Calculated properties

According to HSE06, DB_Si (Ge2Si back-bond configuration) near the Si0.75Ge0.25(001)/SiO2/HfO2 interface (Si0.75Ge0.25 at the in-plane lattice constant of Si) (0.6 Å into the Si0.75Ge0.25 from interface 4, the lower (001) face of Si0.75Ge0.25 against SiO2, total charge 0, reaction: Si-H + NH3 → Si-NH2 + H2) (remark: one path at one site in one model; the bonds that change differ from those named; an end point may not be fully relaxed; the path dips below its end; not checked against measurements) has an energy of the final state with respect to the neutral passivated site alone and a free NH3 molecule of 0.94 eV.